Computed values

Q: What does r2SCAN meta-GGA give for La₂RuRhP₂O₂ (No. 115)?
A: The width of the hyperbolic frequency range is 0.42 eV and the mean interband ε″ (800–2500 nm) is 3.7.

Task: estimate the r²SCAN+rVV10 result for Zr₄SiTe₅ (No. 12).
Answer: ε″ (interband, 0.5 eV) 15, ε″ (interband, 0.75 eV) 12, ε″ (interband, 1 eV) 14, ε″ (interband, 1.25 eV) 16, ε″ (interband, 1.5 eV) 18 and ε″ (interband, 2 eV) 14

Task: estimate the r2SCAN meta-GGA result for ScInO3 (Pnma).
Answer: n-type DOS effective mass 0.44 m₀, 300 K effective density of conduction-band states N_C 7.4e+18 cm^-3, gap to the next-higher conduction band 1.10 eV, hole effective mass m_h* 1.8 m₀, m*_DOS,h 2.1 m₀ and effective DOS N_v (T = 300 K) 7.6e+19 cm^-3

Task: estimate the r²SCAN+rVV10 result for Sr₆Sb₂PS (No. 14).
Answer: magnetization 0.033 T and P(E_F) 97 %

Q: What does r2SCAN meta-GGA give for LaCuF6 (R-3)?
A: The n(La 5d) per atom summed over filled states is 0.8, the VBM-referenced center of mass of the occupied La 5d partial DOS is -2.25 eV, the n(La 4f) per atom summed over filled states is 0.2, the VBM-referenced center of mass of the occupied La 4f partial DOS is -1.43 eV, the n(Cu 3d) per atom summed over filled states is 8.6 and the VBM-referenced center of mass of the occupied Cu 3d partial DOS is -3.03 eV.

Q: What does r2SCAN meta-GGA give for Ni5InGa2 (I4/mmm)?
A: The rigidity modulus is 48.9 GPa, the modulus of elasticity is 134 GPa, the Poisson ratio is 0.37, the mass density is 9.27 g cm⁻³, the bulk modulus −V(∂P/∂V) is 174 GPa and the universal anisotropic index is 5.5.

Task: estimate the r2SCAN meta-GGA result for Sr2Cu5Zn4 (Fmmm).
Answer: unscreened Drude plasma energy 4.66 eV, smallest eigenvalue of the unscreened plasma frequency tensor 4.20 eV, lowest plasmon energy 10.41 eV, LSPR quality factor −ε′/ε″ (λ = 633 nm) 1.3, total solar absorptance of an opaque surface 27 % and luminous transmittance T_lum for a 10 nm thin film 42 %

Q: What does r2SCAN meta-GGA give for PtCuSb₄ (No. 14)?
A: The unscreened Drude plasma energy is 4.06 eV, the smallest eigenvalue of the unscreened plasma frequency tensor is 3.87 eV, the lowest plasmon energy is 16.37 eV, the LSPR quality factor −ε′/ε″ (λ = 633 nm) is 0.03, the total solar absorptance of an opaque surface is 39 % and the luminous transmittance T_lum for a 10 nm thin film is 15 %.

Q: What does r2SCAN meta-GGA give for Ca5Ag2Sn5 (C2/m)?
A: The DOS at E_F with SOC is 0.39 per eV per atom.

Q: What does r2SCAN meta-GGA give for CoCuGa₂ (No. 123)?
A: The elastic constant C11 is 185 GPa, the elastic constant C12 is 135 GPa, the elastic constant C13 is 125 GPa, the elastic constant C33 is 202 GPa, the elastic constant C44 is 85.2 GPa and the elastic constant C66 is 70.1 GPa.

Task: estimate the r2SCAN meta-GGA result for TmOsB₂ (No. 62).
Answer: elastic constant C11 392 GPa, elastic constant C12 90.4 GPa, elastic constant C13 144 GPa, elastic constant C22 449 GPa, elastic constant C23 172 GPa and elastic constant C33 395 GPa

Task: estimate the r2SCAN meta-GGA result for BaHf(PO4)2 (P-3m1).
Answer: Hf NQCC (absolute value) 761 MHz, maximum hafnium nuclear quadrupole resonance (NQR) frequency 163 MHz, V_zz at the P nucleus -3.48 ×10²¹ V/m² and EFG asymmetry parameter η at the P site 0.00

Task: estimate the r²SCAN+rVV10 result for Na₃LiPu₂Se₆ (No. 12).
Answer: average atomic basin volume of sodium from Bader analysis 9.5 Å³, average atomic basin volume of lithium from Bader analysis 4.2 Å³, average atomic basin volume of plutonium from Bader analysis 19.8 Å³ and average atomic basin volume of selenium from Bader analysis 37.6 Å³

Task: estimate the r2SCAN meta-GGA result for MnNi₆Al (No. 123).
Answer: Al NQCC (absolute value) 0.396 MHz and maximum aluminum nuclear quadrupole resonance (NQR) frequency 0.119 MHz

Task: estimate the r2SCAN meta-GGA result for V₃Zn₂N (No. 213) (remark: metallic, and in good metals electrons carry most of the heat).
Answer: Pugh ratio (K/G) 1.54, longitudinal speed of sound 7.41 km/s, transverse speed of sound 4.37 km/s, mean acoustic wave velocity 4.84 km/s, T_D 637 K and minimum lattice thermal conductivity 1.8 W/m·K

Q: What does r²SCAN+rVV10 give for RbLuCdSe₃ (No. 63)?
A: The effective mass of electrons is 0.28 m₀.